Simulation summary

r²SCAN on r²SCAN+rVV10 geometries predicts that an O atom (in C2F3O2; bonded to C, and to Si of the surface) of reacted CF3COOH (split into C2F3O2 (on Si) and H (on O)) on dried amorphous SiO₂ substrate with exposed, strained silicon sites and 1.4 × 10¹⁴ free OH groups per cm² (surface coverage 0.69 nm⁻²) (remark: one small patch, and a learned potential made the glass; the surface is metastable, as it has a lower form; other products may be lower) has a Bader charge of O (ground state) of -1.36 e, a Bader charge of O (with the core hole, counting its charge) of -0.77 e and an adsorbate's gain of Bader electrons with the core hole (which overstates the charge transfer) of 0.13.

r²SCAN predicts that the H-N pair (Hᵢ–Nᵢ) in baddeleyite-type HfO₂ (charge +2, atom: O with 1 N at 1.44 Å and 3 Hf at 2.21 to 2.39 Å, 1.4 Å from the defect) has a Bader charge of O (ground state) of -0.89 e and a change in the Bader charge of O (from the perfect crystal) of 0.40 e.

r²SCAN on r²SCAN+rVV10 geometries gives an O atom (bonded to C, and to Al of the surface) of intact adsorbed EtCOOH on bare, unpassivated (0001) surface of the α polymorph of Al₂O₃ (surface coverage 0.73 nm⁻²) (remark: at best metastable, as a reacted form is lower) a Bader charge of O (ground state) of -1.31 e.